Simulation summary

Calculations on CH3CH2I(ads) on Ir(111) (1.9 CH3C5H4/nm² preadsorbed) (1.61 nm² cell) with optB88-vdW//rev-vdW-DF2 (remark: the same calculation in rev-vdW-DF2 missed its lab check on clean surfaces) yield an adsorption energy (negative values indicate binding) of -1.05 eV.
With rev-vdW-DF2, we obtain for SiH3OCH(CH3)2 on the mixed silicon/titanium-terminated Ti5Si3 (0001) surface (remark: this method missed its lab check; the program warned about an electronic state) an adsorption energy (negative values indicate binding) of -2.97 eV and a formation energy relative to CH4(g), H2O(g), SiH4(g) and H2(g) of -1.53 eV.
With r²SCAN+rVV10//rev-vdW-DF2, we obtain for CO2 adsorbed on the CO-precovered Al-terminated RuAl(100) surface (11.2 CO/nm²) (1.07 nm² cell) (remark: the same calculation in rev-vdW-DF2 missed its lab check on clean surfaces; an adsorbed state may be short-lived) an adsorption energy (negative values indicate binding) of -0.14 eV.
Calculations on SiCl4 on EtCp-covered Ni/Si-terminated NiSi(111) (1.9 EtCp per nm²) (1.54 nm² cell) with optB88-vdW//rev-vdW-DF2 (remark: the same calculation in rev-vdW-DF2 missed its lab check on clean surfaces) yield an adsorption energy (negative values indicate binding) of -0.62 eV.